Simulation summary

r2SCAN+U gives BeMnAlO₄ [#62] a maximum local magnetic moment of 3.49 μB.
DFT-r2SCAN predicts that U₄O₄Te₃ [#139] has a maximum local magnetic moment of 2.29 μB, a μ0M of 0.01 T, an absolute value of the spin polarization at EF of 43 % and an energy gain of the FM state over the most stable alternative spin configuration of -17 meV per magnetic atom.
DFT-r2SCAN predicts that Y₄Fe₃C₃ [#223] has a net spin moment of 0.0 μB per atom.
DFT-r2SCAN predicts that tetragonal inverse Heusler Mn₂PtGa has a net spin moment of 0.0 μB per atom.
DFT-r2SCAN gives MoCo₃ [#166] a theoretical band gap of 0.0 eV.
r2SCAN+rVV10 predicts that Tl₂PbSnSe₄ [#5] has a theoretical density of 7.47 g/cc, an energy above the convex hull of competing phases of 24 meV atom⁻¹ and an E_coh of 3.27 eV atom⁻¹.
rev-vdW-DF2 gives CuSn₂P₂ [#166] an enthalpy of formation of 0.0 eV atom⁻¹.
DFT-r2SCAN predicts that ScPtIn [#189] has a net spin moment of 0.0 μB per atom.